DFT results

Formula, Space group, Functional, Result
HgZn2SeTe2, I-4m2, GGA-PBEsol, isotropic shear modulus μ (Hill approximation) 20.61 GPa; Young's modulus (Voigt–Reuss–Hill average) 54.52 GPa; elastic stiffness coefficient c11 84.21 GPa; elastic stiffness coefficient c12 27.47 GPa; elastic stiffness coefficient c13 42.68 GPa
strontium digallide, No. 191, GGA-PBE, electronic density of states near the Fermi level (within about 0.2 eV) 0.467 states/eV per atom; average Fermi velocity 5.188 10⁵ m/s
lithium zinc antimonide, No. 129, SevenNet-0 (machine-learned potential), volume 21.5 A^3/atom
NiAs-type SnCu, No. 194, r2SCAN meta-GGA, electrical resistivity at 300 K 6.0 μΩ·cm